optB88-vdW on rev-vdW-DF2 geometries run on clean (-111) surface of monoclinic HfO2, ordered monolayer of the thiol C6HF5S (R-SH → RS* + H*, R = pentafluorophenyl, H* on a surface anion) (remark: this kind of calculation missed its lab check) finished: molecular surface concentration (2.29 or 3.44, whichever has the lower energy per molecule) = 2.29 molecules/nm²